Calculated properties

Al_Au-V_Au pair in cubic AuAl2 in No. 225 was studied in DFT (PBEsol) (remark: the same calculation in r2SCAN missed its lab check on diffusion in compounds), where its migration barrier equals 1.46 eV and its activation energy of diffusion, formation plus migration (stoichiometric crystal at 300 °C) equals 4.67 eV.

Within RPBE, cobalt-vacancy-assisted migration of cobalt-site rhenium in CaF2-type CoSi2 (path: the lowest for long-range travel) (remark: not checked against measurements) is found to have a migration barrier of 2.14 eV, a migration volume (positive if pressure raises the barrier) of 4.4 Å³, a slope of the migration barrier with tensile biaxial strain in the (001) plane (minimum over orientations) of -136 meV/%, a slope of the migration barrier with tensile biaxial strain in the (001) plane (maximum over orientations) of 57 meV/%, a slope of the migration barrier with tensile strain under uniaxial stress along [100] (minimum over orientations) of -67 meV/% and a slope of the migration barrier with tensile strain under uniaxial stress along [100] (maximum over orientations) of 51 meV/%.

Within RPBE, a single aluminum atom adsorbed on the Ca-terminated (311) facet of Al2Ca in the C15 phase (unreconstructed surface, lowest-energy termination) (remark: the same calculation in r2SCAN missed its lab check on pure metals' adatoms; a lower path may exist; this ideal face wouldn't be stable in equilibrium) is found to have a migration barrier (across [0-11]) of 1.33 eV.

Within DFT (PBEsol), Zr adatom on L12 Zr3Al(110) (Al/Zr-terminated) (unreconstructed surface, lowest-energy termination) (remark: the same calculation in r2SCAN missed its lab check on pure metals' adatoms; its lowest form is Zr on Al's site plus Al adatom; this ideal face wouldn't be stable in equilibrium) is found to have a migration barrier (along [001]) of 1.67 eV, an activation energy of diffusion, formation plus migration (along [001], stoichiometric crystal at 300 °C) of 1.93 eV, a migration barrier counted from the lowest metastable state on its path (along [001]) of 1.48 eV, a saddle-point energy relative to the unreconstructed defect (along [001]) of 1.46 eV, a migration barrier (across [001]) of 0.64 eV and an activation energy of diffusion, formation plus migration (across [001], stoichiometric crystal at 300 °C) of 0.91 eV.

Migration of the cobalt interstitial in cubic TiC in No. 225 was studied in r2SCAN meta-GGA (remark: not checked against measurements), where its migration barrier (in all three dimensions) equals 1.13 eV and its solution energy at the highest saddle (against bulk Co) equals 6.74 eV.

Within r2SCAN meta-GGA, diffusion of the Si self-interstitial along the coincidence interface of tetragonal MoSi2(110) with N-terminated WC-type TaN(0001) (4:9 surface unit cells, twist angle 0.1°, in-plane strain in TaN of 2.8% and 2.5%) (remark: this method missed its lab check; an idealized interface) is found to have a migration barrier (along [-111]) of 1.40 eV, a migration barrier (in the plane, perpendicular to [-111]) of 1.40 eV, a migration barrier in the easiest direction minus the bulk's of 0.98 eV and a migration barrier in the easiest direction minus the bulk's, plus the segregation energy of -5.66 eV.

Within HSE06 on r²SCAN geometries, Cu migration by the vacancy mechanism in HfC in Fm-3m (on C's site, paired with a vacancy of C) (remark: not checked against measurements; a hybrid on so coarse a k-mesh is unreliable in a metal; activation energies built on it missed their lab check) is found to have a migration barrier (in all three dimensions) of 3.56 eV.

Migration of the nickel interstitial in baddeleyite-type HfO2 (path: the lowest for long-range travel within one plane, charge 0) was studied in DFT (PBEsol) (remark: not checked against measurements), where its migration barrier equals 1.88 eV, its migration volume (positive if pressure raises the barrier) equals 7.8 Å³, its slope of the migration barrier with tensile biaxial strain in the (001) plane equals -118 meV/% and its slope of the migration barrier with tensile strain under uniaxial stress along [100] equals -64 meV/%.

Lithium diffusion via vacancies in cubic ZrN in No. 225 (Zr-site substitutional–vacancy pair, vacancy also on the Zr site) was studied in r2SCAN meta-GGA (remark: not checked against measurements; activation energies built on it missed their lab check), where its migration barrier (in all three dimensions) equals 3.36 eV and its top of the highest hop in which the guest moves (above the lowest guest-vacancy pair) equals 1.30 eV.

Hf_Al-V_Al pair in orthorhombic HfAl in No. 63 was studied in DFT (PBEsol) (remark: the same calculation in r2SCAN missed its lab check on diffusion in compounds), where its migration barrier (along a) equals 1.31 eV, its activation energy of diffusion, formation plus migration (along a, stoichiometric crystal at 300 °C) equals 4.42 eV, its migration barrier (along c) equals 0.90 eV and its activation energy of diffusion, formation plus migration (along c, stoichiometric crystal at 300 °C) equals 4.01 eV.

Within DFT (PBEsol), migration of the carbon interstitial in cubic BN (path: the lowest for long-range travel, charge 0) (remark: not checked against measurements) is found to have a migration barrier of 1.63 eV.

Copper diffusion via vacancies in orthorhombic NiSi in No. 62 (replacing nickel, paired with a nickel vacancy, b the shortest and c the longest axis) was studied in optB86b-vdW on r²SCAN geometries (remark: not checked against measurements; activation energies built on it missed their lab check), where its migration barrier (along [010]) equals 2.33 eV, its upper bound on the migration barrier (in all three dimensions) equals 2.53 eV and its top of the highest hop in which the guest moves (above the lowest guest-vacancy pair) equals 2.33 eV.

Migration of the molybdenum interstitial in trigonal W2C in No. 162 was studied in RPBE on r²SCAN geometries (remark: not checked against measurements), where its migration barrier (within the (001) plane) equals 0.83 eV, its migration barrier (in all three dimensions) equals 1.13 eV and its solution energy at the highest saddle (against bulk Mo) equals 6.61 eV.

Within r2SCAN meta-GGA, the ruthenium self-interstitial (Ru_i) in cubic RuAl in No. 221 (remark: this method missed its lab check on diffusion in compounds; uses lower magnetic states in which it wasn't relaxed) is found to have a migration barrier of 0.13 eV and an activation energy of diffusion, formation plus migration (stoichiometric crystal at 300 °C) of 5.34 eV.

Molybdenum diffusion via vacancies in cubic NiAl in No. 221 (Ni-site substitutional–vacancy pair, vacancy also on the Ni site) was studied in optB86b-vdW on r²SCAN geometries (remark: not checked against measurements; an upper bound; activation energies built on it missed their lab check), where its migration barrier (in all three dimensions) equals 2.50 eV and its top of the highest hop in which the guest moves (above the lowest guest-vacancy pair) equals 2.47 eV.

Within r2SCAN meta-GGA, Al migration by the vacancy mechanism in TiN in Fm-3m (on N's site, paired with a vacancy of N) (remark: not checked against measurements; activation energies built on it missed their lab check) is found to have a migration barrier (in all three dimensions) of 2.27 eV and a top of the highest hop in which the guest moves (above the lowest guest-vacancy pair) of 1.26 eV.

Within PBEsol on r²SCAN geometries, aluminum diffusion via vacancies in hexagonal MoP in No. 187 (Mo-site substitutional–vacancy pair, vacancy also on the Mo site) (remark: not checked against measurements; a structure wasn't relaxed in its final electronic state; a saddle isn't fully relaxed; activation energies built on it missed their lab check) is found to have a migration barrier (within the (001) plane) of 4.03 eV, a upper bound on the migration barrier (in all three dimensions) of 5.80 eV and a top of the highest hop in which the guest moves (above the lowest guest-vacancy pair) of 0.67 eV.

Within RPBE, diffusion of the Ni self-interstitial in bulk NiSi2 (remark: the same calculation in r2SCAN missed its lab check; a path might leave an antisite behind) is found to have a migration barrier of 1.40 eV.

Cu_Al-V_Al pair in tetragonal CuAl2 in No. 140 was studied in r2SCAN meta-GGA (remark: this method missed its lab check on diffusion in compounds; a lower path may exist), where its migration barrier (in the basal plane) equals 0.69 eV, its activation energy of diffusion, formation plus migration (in the basal plane, stoichiometric crystal at 300 °C) equals 2.50 eV, its migration barrier (along c) equals 0.69 eV and its activation energy of diffusion, formation plus migration (along c, stoichiometric crystal at 300 °C) equals 2.50 eV.

Ruthenium diffusion via vacancies in tetragonal Mo2N in No. 141 (Mo-site substitutional–vacancy pair, vacancy also on the Mo site) was studied in optB86b-vdW on r²SCAN geometries (remark: not checked against measurements; the host's order may not be its lowest; the perfect host can distort, which makes this less sure; a lower path may be missing; activation energies built on it missed their lab check), where its migration barrier (within the (001) plane) equals 2.45 eV, its upper bound on the migration barrier (in all three dimensions) equals 2.63 eV and its top of the highest hop in which the guest moves (above the lowest guest-vacancy pair) equals 2.17 eV.

Within PBEsol on r²SCAN geometries, silicon diffusion via vacancies in hexagonal TaN in No. 187 (N-site substitutional–vacancy pair, vacancy also on the N site) (remark: not checked against measurements; activation energies built on it missed their lab check) is found to have a migration barrier (within the (001) plane) of 4.14 eV, a upper bound on the migration barrier (in all three dimensions) of 7.19 eV and a top of the highest hop in which the guest moves (above the lowest guest-vacancy pair) of 2.88 eV.

Within DFT (PBEsol), the Si adatom on the Si termination of C40-NbSi2(10-10) (lowest-energy surface reconstruction found within the (1×1) cell) (remark: the same calculation in r2SCAN missed its lab check on pure metals' adatoms) is found to have a migration barrier (along [010]) of 1.10 eV and a migration barrier (across [010]) of 1.05 eV.

Within r2SCAN meta-GGA, migration of the zirconium interstitial in 4H-SiC (path: the lowest for long-range travel within one plane, charge 0) (remark: a change of spin could lower the barrier; not checked against measurements) is found to have a migration barrier of 1.96 eV and a migration volume (positive if pressure raises the barrier) of 0.4 Å³.

Sn migration by the interstitial mechanism in wurtzite ZnO in P63mc (path: the lowest for long-range travel within one plane, charge +2) was studied in r2SCAN meta-GGA (remark: not checked against measurements), where its migration barrier equals 0.95 eV.